First-principles data

Calculations on trigonal Se (space group No. 152) (+1.2% shear, axes [0001] and [11-20]) with MACE-MPA-0+D3(BJ) (machine-learned potential) (remark: doubtful: it relaxed to a cell whose proportions differ from the given one's by over 8%) yield a lowest zone-centre optic mode frequency (negative when imaginary) of 83.93 cm⁻¹.
With rigid-ion Morse (force field), we obtain for monoclinic MgNiO2 (space group No. 12) a lowest zone-centre optic mode frequency (negative when imaginary) of 153.8 cm⁻¹.
With MACE-MPA-0 (machine-learned potential), we obtain for hexagonal YLuH6O6 (space group No. 174) a lowest zone-centre optic mode frequency (negative when imaginary) of 32.19 cm⁻¹.
With DFT-PBEsol, we obtain for dhcp Pd a lowest zone-centre optic mode frequency (negative when imaginary) of 56.22 cm⁻¹.
With EAM (force field), we obtain for CuCo2Ni (space group R-3m) a lowest zone-centre optic mode frequency (negative when imaginary) of 91.57 cm⁻¹.
With rev-vdW-DF2, we obtain for hexagonal InBN2 (space group No. 187) a lowest zone-centre optic mode frequency (negative when imaginary) of -515.3 cm⁻¹.
Calculations on monoclinic Li2NiZrO4 (space group No. 12) with MACE-MPA-0 (machine-learned potential) yield a lowest zone-centre optic mode frequency (negative when imaginary) of 124.4 cm⁻¹.
Calculations on rock-salt HfC (space group Fm-3m) (+3.38% shear strain between [001] and [110]) with PET-MAD-S 1.6 (machine-learned potential) yield a lowest zone-centre optic mode frequency (negative when imaginary) of 406.1 cm⁻¹.
With DFT-r2SCAN, we obtain for cubic PtAsCu6 (space group No. 225) a lowest zone-centre optic mode frequency (negative when imaginary) of 86.58 cm⁻¹.
With DFT-PBEsol, we obtain for cubic Cs2SiF6 (space group No. 225) a lowest zone-centre optic mode frequency (negative when imaginary) of 62.71 cm⁻¹.
With SevenNet-l3i5 (machine-learned potential), we obtain for orthorhombic ordered AlP0.25As0.75 (space group No. 38) a lowest zone-centre optic mode frequency (negative when imaginary) of 74.67 cm⁻¹.
With DFT-PBE, we obtain for alpha-CoSO4 (external pressure of 1.5 GPa) a lowest zone-centre optic mode frequency (negative when imaginary) of 108.7 cm⁻¹.